DFT results

We ran r²SCAN on CrPd9Te2 (P4/mmm) and found that its electrons per atom (filled shells, Cr 3d) is 4.8, its band centre from the Fermi level (filled shells, Cr 3d) is -1.57 eV, its electrons per atom (filled shells, Pd 4d) is 9.3, its band centre from the Fermi level (filled shells, Pd 4d) is -2.73 eV, its electrons per atom (filled shells, Te 5s) is 1.8 and its band centre from the Fermi level (filled shells, Te 5s) is -12.43 eV.
When BaSrZn2Si2 (P-3m1) is calculated with r²SCAN, the electrons per atom (filled shells, Ba 5p) is 6.0, the band centre from the Fermi level (filled shells, Ba 5p) is -13.72 eV, the electrons per atom (filled shells, Zn 3d) is 10, the band centre from the Fermi level (filled shells, Zn 3d) is -7.42 eV, the electrons per atom (filled shells, Si 3p) is 4.2 and the band centre from the Fermi level (filled shells, Si 3p) is -1.86 eV.